Simulation summary

According to PBEsol on rescaled r2SCAN geometries, decohesion at a (001) layer of ruthenium atoms substituting for molybdenum in MoSi₂ (space group I4/mmm, No. 139) (C11b structure, 2.44 Ru per nm² or 1 per 4 primitive cells of the plane, neutral cell, cut between atomic planes 1.33 Å apart, with Si outermost on both sides) (remark: not checked against measurements) has a change in the work of rigid separation from the pure host value, per ruthenium atom of -0.76 eV, a maximum traction under rigid separation (estimated at the r2SCAN peak-traction opening) of 34.8 GPa and a peak traction change Δσ_max/σ_max,0 relative to the pure crystal (estimated at the r²SCAN peak opening) of -3.0 %.